cinnabar-type HgSe (space group P3221) by LDA → softest optical mode frequency at q = 0 (negative if unstable) 28.90 cm⁻¹
stishovite (O2Si) (space group P4_2/mnm, #136), at 5 GPa by GGA-PBE → softest optical mode frequency at q = 0 (negative if unstable) 216.4 cm⁻¹
Se2Zr (space group P-3m1, #164), -4.5% uniaxial strain along [11-20] by CHGNet 0.3.0+D3(BJ) (machine-learned potential) → softest optical mode frequency at q = 0 (negative if unstable) 86.41 cm⁻¹
alpha-Al2S3 by GGA-PBE → softest optical mode frequency at q = 0 (negative if unstable) 57.03 cm⁻¹, average high-frequency dielectric constant 4.905
In2NaSr (space group Fm-3m, #225), -2.4% uniaxial strain along [110], other dimensions held by PET-OMat-S (machine-learned potential) → softest optical mode frequency at q = 0 (negative if unstable) 57.72 cm⁻¹
As2Ga4PSb (space group P3m1, #156) by r²SCAN → softest optical mode frequency at q = 0 (negative if unstable) 39.71 cm⁻¹
ordered Sn0.25Si0.75 (space group P-4m2, #115), +1% biaxial strain in the (110) plane by GGA-PBE → softest optical mode frequency at q = 0 (negative if unstable) 100.3 cm⁻¹
H2CdO2 (space group P-3m1), -1% uniaxial strain along [0001] by PBE+D3(BJ) → softest optical mode frequency at q = 0 (negative if unstable) 234.6 cm⁻¹, average high-frequency dielectric constant 3.554, directionally averaged long-wavelength refractive index 1.885, birefringence Δn (ne − no) -0.210 [measured: unstrained H2CdO2 (P-3m1): refractive index 1.802 (at 589 nm, in the basal plane)]